Computed values

Calculations on interstitial Fe in β-Si3N4 in P63/m (charge -2, spin 1, about Cs symmetry, nucleus: N with 3 Si at 1.70 to 1.89 Å and 1 Fe at 2.37 Å, 2.37 Å from the atom with the most spin, mean of 2 alike) with PBEsol on HSE06 geometries yield an a_iso(¹⁴N) of 5.97 MHz, a ¹⁴N anisotropic hyperfine constant b (A∥ = a + 2b) of 1.68 MHz, an e²Qq/h (¹⁴N) of -1.51 MHz and a net spin within the atom's Voronoi cell of 0.037 electrons. With r2SCAN on HSE06 geometries, we obtain for the H–vacancy complex (H_i–V_Ga) in GaN (charge -1, spin 1/2, about C1 symmetry, nucleus: N with 4 Ga at 1.95 to 1.96 Å, 2.98 Å from the atom with the most spin, the lower in isotropic coupling's size of 2 such) (remark: in a test radical the isotropic part was over 25% off the all-electron value) an a_iso(¹⁴N) of 4.71 MHz and a ¹⁴N anisotropic hyperfine constant b (A∥ = a + 2b) of 2.08 MHz. Calculations on a Fe-for-Si substitution in sinoite (Si2N2O) (charge +1, spin 3/2, about C1 symmetry, nucleus: N with 2 Si at 1.76 to 1.77 Å and 1 Fe at 1.79 Å, 1.79 Å from the atom with the most spin) with PBEsol on HSE06 geometries (remark: the ground state is unsure) yield an a_iso(¹⁴N) of 0.98 MHz, a ¹⁴N anisotropic hyperfine constant b (A∥ = a + 2b) of -1.88 MHz, an e²Qq/h (¹⁴N) of 1.83 MHz and a net spin within the atom's Voronoi cell of 0.071 electrons.